Simulation summary

Calculations on a free-standing (001) film of 6 cation layers cut from polar orthorhombic (Pca21) HfO2 (polar axis c, with 1 × (3 O replaced by 2 N) on each face per 26 Å² cell, faces named by its polarization as cut) with r²SCAN+rVV10 (remark: not checked against measurements; the film left that phase as it relaxed, and what it became depends on the search) yield a relaxation of the metal-layer spacing d_1,2 compared with the bulk crystal (first layer on the positive side of the polarization) of -3.9 %, a relaxation of the metal-layer spacing d_2,3 compared with the bulk crystal (first layer on the positive side of the polarization) of 3.1 %, a relaxation of the metal-layer spacing d_3,4 compared with the bulk crystal (first layer on the positive side of the polarization) of 3.8 %, a relaxation of the metal-layer spacing d_4,5 compared with the bulk crystal (first layer on the positive side of the polarization) of 2.7 % and a relaxation of the metal-layer spacing d_5,6 compared with the bulk crystal (first layer on the positive side of the polarization) of -11.2 %.